GGA-PBE predicts that a Sb atom occupying a Se lattice site (SbSe) in a sheet of tungsten diselenide (WSe₂) (at an equibiaxial in-plane strain of +1%, 1 of every 24 replaced) has a work function of 5.17 eV. r²SCAN gives the (010) facet of orthorhombic copper germanium selenide (film thickness 5.9 Å) a work function of 5.00 eV.